First-principles data

amorphous In-Ga-O with In:Ga = 1:1, O atom (bonded to 2 In and 1 Ga; 3.51 Å from the defect) at interstitial H (charge +1; as a hydroxyl; nearest metals In at 2.7 Å, In at 2.7 Å, Ga at 2.8 Å, In at 2.8 Å and In at 2.9 Å) by DFT-r2SCAN (remark: not checked against measurements; a learned potential made the glass; includes a lasting rearrangement of the glass; without the cell's charged background, about 0.2 eV higher per unit of positive charge; with the core hole its sign may differ) → initial-state O 1s binding energy relative to the average for oxygen in the defect-free film 0.12 eV, initial-state ΔBE(O 1s) vs. the same atom without the defect 0.28 eV
amorphous form of InGaZnO<sub>4</sub>, O atom (bonded to 3 In and 1 Zn; 3.31 Å from the defect) at an O vacancy holding one H (charge +1; as H on metal; the missing O was bonded to 1 In and 2 Ga; nearest metals Ga at 1.9 Å, Ga at 2.1 Å, In at 2.3 Å, Zn at 2.8 Å and Zn at 3.1 Å) by DFT-r2SCAN (remark: not checked against measurements; a learned potential made the glass; includes a lasting rearrangement of the glass; without the cell's charged background, about 0.2 eV higher per unit of positive charge; with the core hole its sign may differ) → initial-state O 1s binding energy relative to the average for oxygen in the defect-free film -0.23 eV, initial-state ΔBE(O 1s) vs. the same atom without the defect 0.04 eV
amorphous In-Ga-Zn-O (In:Ga:Zn = 5:1:3), O atom (bonded to 2 In and 2 Zn; 3.86 Å from the defect) at interstitial H (charge -1; as H on metal; nearest metals Zn at 1.7 Å, Ga at 1.7 Å, Zn at 2.8 Å, Zn at 2.9 Å and Ga at 3.1 Å) by DFT-r2SCAN (remark: not checked against measurements; a learned potential made the glass; usually not the lowest form at this charge; includes a lasting rearrangement of the glass; without the cell's charged background, about 0.2 eV higher per unit of positive charge; with the core hole its sign may differ) → initial-state O 1s binding energy relative to the average for oxygen in the defect-free film -0.17 eV, initial-state ΔBE(O 1s) vs. the same atom without the defect -0.13 eV
amorphous In-Ga-Zn oxide (In:Ga:Zn = 2:1:2), O atom (neighbours Zn at 1.97 Å (which has 4 O), In at 2.11 Å (6 O), In at 2.22 Å (5 O), In at 2.34 Å (6 O); 2.72 Å from the defect) at an O vacancy holding one H (charge +1; as H on metal; the missing O was bonded to 2 In and 2 Zn; nearest metals Zn at 1.8 Å, Zn at 1.9 Å, In at 2.2 Å, In at 2.6 Å and Ga at 3.4 Å) by DFT-r2SCAN (remark: not checked against measurements; a learned potential made the glass; without the cell's charged background, about 0.2 eV higher per unit of positive charge; with the core hole its sign may differ) → initial-state O 1s binding energy relative to the average for oxygen in the defect-free film 0.54 eV, initial-state ΔBE(O 1s) vs. the same atom without the defect 0.34 eV
amorphous In-Ga-Zn-O (In:Ga:Zn = 1:1:2), O atom (bonded to 1 In, 1 Ga and 1 Zn; to 2 In and 1 Ga without the defect; 2.94 Å from the defect) at an O vacancy holding one H (charge -1; as H on metal; the missing O was bonded to 3 In and 1 Zn; nearest metals Zn at 1.9 Å, In at 2.2 Å, In at 2.6 Å, In at 3.1 Å and Zn at 3.7 Å) by DFT-r2SCAN (remark: not checked against measurements; a learned potential made the glass; metals trap two of the electrons, and in HSE06 such forms are almost never as stable as charge +1; includes a lasting rearrangement of the glass; without the cell's charged background, about 0.2 eV higher per unit of positive charge; with the core hole its sign may differ) → initial-state O 1s binding energy relative to the average for oxygen in the defect-free film 0.00 eV, initial-state ΔBE(O 1s) vs. the same atom without the defect -0.29 eV
amorphous In-Ga-Zn-O (In:Ga:Zn = 3:1:2), O atom (bonded to 2 In and 1 Ga; 3.24 Å from the defect) at an O vacancy holding one H (charge -1; as H on metal; the missing O was bonded to 2 In and 1 Ga; nearest metals In at 2.0 Å, In at 2.3 Å, Ga at 2.4 Å, Ga at 3.0 Å and Zn at 3.5 Å) by DFT-r2SCAN (remark: not checked against measurements; a learned potential made the glass; metals trap two of the electrons, and in HSE06 such forms are almost never as stable as charge +1; without the cell's charged background, about 0.2 eV higher per unit of positive charge; with the core hole its sign may differ) → initial-state O 1s binding energy relative to the average for oxygen in the defect-free film -0.01 eV, initial-state ΔBE(O 1s) vs. the same atom without the defect -0.09 eV
amorphous In-Ga-Zn-O (In:Ga:Zn = 2:3:1), O atom (neighbours Ga at 1.90 Å (which has 3 O), Zn at 1.94 Å (4 O), In at 2.13 Å (5 O); 1.94 Å from the defect) at an O vacancy (charge 0; the missing O was bonded to 2 In, 1 Ga and 1 Zn; nearest metals Ga at 1.6 Å, In at 1.7 Å, Zn at 2.1 Å, In at 2.5 Å and In at 3.5 Å) by DFT-r2SCAN (remark: not checked against measurements; a learned potential made the glass; with the core hole its sign may differ) → initial-state O 1s binding energy relative to the average for oxygen in the defect-free film 0.05 eV, initial-state ΔBE(O 1s) vs. the same atom without the defect 0.51 eV
amorphous Ga-Zn-O with Ga:Zn = 5:1, O atom (bonded to 3 Ga; 3.06 Å from the defect) at interstitial H (charge -1; as H on metal; nearest metals Ga at 1.6 Å, Ga at 2.4 Å, Ga at 2.9 Å, Ga at 3.0 Å and Zn at 3.1 Å) by DFT-r2SCAN (remark: not checked against measurements; a learned potential made the glass; usually not the lowest form at this charge; without the cell's charged background, about 0.2 eV higher per unit of positive charge; with the core hole its sign may differ) → initial-state O 1s binding energy relative to the average for oxygen in the defect-free film 0.00 eV, initial-state ΔBE(O 1s) vs. the same atom without the defect -0.04 eV
amorphous form of Ga<sub>2</sub>O<sub>3</sub>, O atom (bonded to 3 Ga; to 4 Ga without the defect; 1.92 Å from the defect) at an O vacancy (charge 0; the missing O was bonded to 3 Ga; nearest metals Ga at 1.2 Å, Ga at 1.9 Å, Ga at 2.5 Å, Ga at 3.3 Å and Ga at 3.4 Å) by DFT-r2SCAN (remark: not checked against measurements; a learned potential made the glass; includes a lasting rearrangement of the glass; with the core hole its sign may differ) → initial-state O 1s binding energy relative to the average for oxygen in the defect-free film 0.63 eV, initial-state ΔBE(O 1s) vs. the same atom without the defect 0.54 eV
amorphous In-Ga-Zn oxide (In:Ga:Zn = 3:2:1), O atom (bonded to 1 In, 2 Ga and 1 Zn; 2.89 Å from the defect) at an O vacancy holding one H (charge -1; as H on metal; the missing O was bonded to 2 In and 2 Ga; nearest metals In at 2.0 Å, In at 2.3 Å, Ga at 2.3 Å, Ga at 2.3 Å and In at 2.9 Å) by DFT-r2SCAN (remark: not checked against measurements; a learned potential made the glass; it may ionize in a larger cell; metals trap two of the electrons, and in HSE06 such forms are almost never as stable as charge +1; without the cell's charged background, about 0.2 eV higher per unit of positive charge; with the core hole its sign may differ) → initial-state O 1s binding energy relative to the average for oxygen in the defect-free film -0.59 eV, initial-state ΔBE(O 1s) vs. the same atom without the defect 0.00 eV
amorphous In-Zn-O with In:Zn = 1:3, O atom (bonded to 3 In and 1 Zn; 3.79 Å from the defect) at interstitial H (charge +1; as a hydroxyl; nearest metals Zn at 2.3 Å, In at 2.7 Å, Zn at 2.7 Å, Zn at 2.8 Å and In at 2.8 Å) by DFT-r2SCAN (remark: not checked against measurements; a learned potential made the glass; without the cell's charged background, about 0.2 eV higher per unit of positive charge; with the core hole its sign may differ) → initial-state O 1s binding energy relative to the average for oxygen in the defect-free film 0.10 eV, initial-state ΔBE(O 1s) vs. the same atom without the defect 0.02 eV
amorphous In-Ga-Zn-O (In:Ga:Zn = 1:3:6), O atom (bonded to 2 Ga and 1 Zn; 3.20 Å from the defect) at interstitial H (charge -1; as H on metal; nearest metals Ga at 1.6 Å, In at 2.4 Å, Zn at 2.9 Å, Ga at 2.9 Å and Ga at 3.0 Å) by DFT-r2SCAN (remark: not checked against measurements; a learned potential made the glass; usually not the lowest form at this charge; without the cell's charged background, about 0.2 eV higher per unit of positive charge; with the core hole its sign may differ) → initial-state O 1s binding energy relative to the average for oxygen in the defect-free film -0.06 eV, initial-state ΔBE(O 1s) vs. the same atom without the defect 0.00 eV
amorphous In-Ga-Zn oxide (In:Ga:Zn = 1:2:1), O atom (bonded to 1 In, 2 Ga and 1 Zn; 3.15 Å from the defect) at an O vacancy holding two H (charge +2; as one H on metal and a hydroxyl; the missing O was bonded to 1 Ga and 3 Zn; nearest metals Zn at 1.8 Å, Zn at 1.9 Å, Zn at 2.1 Å, Ga at 2.4 Å and In at 3.4 Å) by DFT-r2SCAN (remark: not checked against measurements; a learned potential made the glass; without the cell's charged background, about 0.2 eV higher per unit of positive charge; with the core hole its sign may differ) → initial-state O 1s binding energy relative to the average for oxygen in the defect-free film 0.30 eV, initial-state ΔBE(O 1s) vs. the same atom without the defect 0.18 eV
amorphous In-Ga-Zn-O (In:Ga:Zn = 4:2:3), O atom (bonded to 1 In, 1 Ga and 1 Zn; 3.89 Å from the defect) at interstitial H (charge -1; as a hydroxyl; nearest metals Ga at 2.4 Å, Zn at 2.5 Å, Ga at 2.8 Å, Ga at 2.9 Å and In at 3.0 Å) by DFT-r2SCAN (remark: not checked against measurements; a learned potential made the glass; it may ionize in a larger cell; metals trap two of the electrons, and in HSE06 such forms are almost never as stable as charge +1; includes a lasting rearrangement of the glass; without the cell's charged background, about 0.2 eV higher per unit of positive charge; with the core hole its sign may differ) → initial-state O 1s binding energy relative to the average for oxygen in the defect-free film -0.18 eV, initial-state ΔBE(O 1s) vs. the same atom without the defect 0.06 eV
amorphous In-Ga-Zn oxide (In:Ga:Zn = 2:1:1), O atom (bonded to 2 In and 1 Ga; 2.97 Å from the defect) at interstitial H (charge -1; as H on metal; nearest metals Ga at 1.6 Å, In at 2.1 Å, Ga at 2.9 Å, Ga at 3.3 Å and Ga at 3.7 Å) by DFT-r2SCAN (remark: not checked against measurements; a learned potential made the glass; usually not the lowest form at this charge; includes a lasting rearrangement of the glass; without the cell's charged background, about 0.2 eV higher per unit of positive charge; with the core hole its sign may differ) → initial-state O 1s binding energy relative to the average for oxygen in the defect-free film -0.50 eV, initial-state ΔBE(O 1s) vs. the same atom without the defect -0.32 eV
amorphous In-Zn-O with In:Zn = 1:2, O atom (bonded to 3 In and 1 Zn; 2.94 Å from the defect) at an O vacancy holding two H (charge +2; as one H on metal and a hydroxyl; the missing O was bonded to 2 In and 2 Zn; nearest metals Zn at 1.9 Å, In at 2.0 Å, In at 2.3 Å, Zn at 3.0 Å and Zn at 3.5 Å) by DFT-r2SCAN (remark: not checked against measurements; a learned potential made the glass; without the cell's charged background, about 0.2 eV higher per unit of positive charge; with the core hole its sign may differ) → initial-state O 1s binding energy relative to the average for oxygen in the defect-free film 0.15 eV, initial-state ΔBE(O 1s) vs. the same atom without the defect 0.23 eV